## hydroxylated (-111) face of monoclinic-phase HfO2 bearing 2.3 terminal and 2.3 bridging OH groups per square nanometer, surface O atom (bonded to H and 3 Hf; 1.1 Å below the adsorbate-free surface's top heavy atom) beside reacted PCl3 (split into Cl2P (on Hf and O) and Cl (on Hf)), adsorbed at a surface density of 0.76 × 10¹⁴ per cm²
HSE06 ΔSCF on r2SCAN+rVV10 geometries results
remark: its lab check passed, but had no case like this; other products may be lower
O 1s BE (vs. E_vac of the adsorbate-free surface, one-point calibration to experiment): 537.46 eV
O 1s CLS relative to the substrate component: 2.27 eV

## TiN/o-ZrO2/TiN stack in short circuit ((001)-oriented Pca2_1 film, Ti-terminated (111) electrodes), 8 cation planes thick, rock-salt TiN strained to fit the film, abrupt single-domain model, polarization counted from cubic fluorite, with 1/2 F added for each outermost cation at its top interface, polarized toward the top interface
RPBE on r2SCAN+rVV10 geometries results
remark: not checked against measurements; a band edge is near the Fermi level in r2SCAN+rVV10, so carriers may spill into the film in the reference capacitor; electrons in the film probably pin an interface's barrier in the reference capacitor
top-interface n-type SBH change from its stoichiometric value: 0.52 eV

## cubic NiAl [No. 221], vacancy-assisted beryllium migration, substituting for Al, as a complex with a vacant Al site
optB86b-vdW on r2SCAN geometries results
remark: not checked against measurements; in the lowest pair an atom of Ni has filled the Al vacancy and left its own site empty
binding energy of the solute–vacancy pair (positive values mean binding): 0.01 eV

## indium gallium oxide (amorphous, 1 In per 2 Ga), O atom (neighbours Ga at 1.82 Å (which has 4 O), Ga at 1.93 Å (5 O), Ga at 2.01 Å (5 O)), quenched, defect-free, sample ID 5, 1 eV broadening applied, energy calibrant: measured ZnO peak
r2SCAN with a full core hole results
remark: such values missed their lab check; a learned potential made the glass
rising-edge energy at 0.25 Mb in the O K-edge absorption spectrum: 532.51 eV
centroid energy of the O K-edge absorption spectrum between 528 and 548 eV: 538.87 eV
location of the 1st of 2 maxima in the O K-edge absorption cross-section: 534.3 eV
hν at the 2nd of 2 O K-edge absorption maxima: 539.0 eV

## Si, aluminum–zinc defect pair (Al_Si–Zn_Si), lowest formation energy configuration for each q
DD-r2SCAN results
lowest principal value of the force dipole tensor at defect charge q = -1, Fermi level at the top of the valence band (positive when it dilates the crystal): -5.1 eV
elastic dipole P_mid (intermediate eigenvalue, positive for outward expansion of the crystal), charge -1, EF = VBM: 9.3 eV
largest principal elastic dipole component, q = -1, Fermi level referenced to and set at the VBM (positive sign for lattice dilation): 9.3 eV

## N-decorated V_O near the interface of SiO2 on Si0.75Ge0.25(001) strained to match Si, located in Si0.75Ge0.25, interface 1 at a distance of 0.3 Å
HSE06 results
remark: one site in one model; the defect moves or rebonds away from this site; not checked against measurements
energy cost of removing the bound N as a free atom with the Fermi energy at the valence band edge Ev of Si0.75Ge0.25: 5.89 eV

## ferroelectric orthorhombic ZrO2, iron interstitial defect (Fe_i)
r2SCAN with HSE06 band edges results
remark: a lower state may be missing; such peaks were too low in GaN
vertical emission energy for radiative electron capture by the +3 state: 2.52 eV

## amorphous phase of In-Ga-Zn-O with 1:2:1 cation stoichiometry, O atom (neighbours Ga at 1.87 Å (which has 5 O), Ga at 1.88 Å (3 O), In at 2.08 Å (5 O); 2.57 Å from the defect) at an O vacancy (charge 0; the missing O was bonded to 1 In and 2 Ga; nearest metals Ga at 1.6 Å, Ga at 1.6 Å, In at 2.9 Å, Ga at 3.1 Å and Zn at 3.1 Å), broadening = 1 eV, energy calibrated to expt. ZnO peak
r2SCAN with a full core hole results
remark: not checked against measurements; a learned potential made the glass
O K-edge absorption cross section at the 1st of 3 peaks: 1.03 Mb
peak absorption cross section at the oxygen K edge (2nd peak out of 3): 1.08 Mb
O K-edge XANES peak cross-section (peak 3 of 3): 0.31 Mb

## gallium zinc oxide (amorphous, 1 Ga per 1 Zn), O atom (bonded to 4 Zn; 3.72 Å from the defect) at interstitial H (charge +1; as a hydroxyl; nearest metals Zn at 2.4 Å, Zn at 2.5 Å, Zn at 2.5 Å, Ga at 3.0 Å and Zn at 3.0 Å)
HSE06 on r2SCAN geometries results
remark: such values missed their lab check; a learned potential made the glass
¹⁷O quadrupole coupling constant (C_Q): 1.65 MHz

## c-BN, vacancy–hydrogen defect pair (V_N–H_i), charge +1, spin 1/2, about C3v symmetry, nucleus: B with 4 N at 1.55 to 1.56 Å, 3.51 Å from the atom with the most spin, mean of 3 alike
HSE06 results
remark: in a test radical the isotropic part was over 25% off the all-electron value
¹¹B isotropic HFCC: 6.68 MHz
¹¹B anisotropic hyperfine constant b (A∥ = a + 2b): 0.99 MHz

## gas-phase dissociative ionization e⁻ + TePhCl → TeCl⁺ + Ph + 2 e⁻
CCSD(T)//ωB97X-D3(BJ) results
remark: not checked against measurements
thermodynamic threshold (T = 0 K): 11.58 eV

## cubic Ir [No. 225], (111) cleavage with H occupying interstitial sites on the fracture plane, H at the cleaved surface after relaxation, H areal density 5.21 nm⁻², i.e. 1 per 3 in-plane primitive cells, uncharged cell, interlayer spacing 2.22 Å at the cut
r²SCAN results
H Bader charge: -0.06 e
shortest hydrogen-iridium distance: 1.584 Å
height h_H above the highest host surface atom: 1.58 Å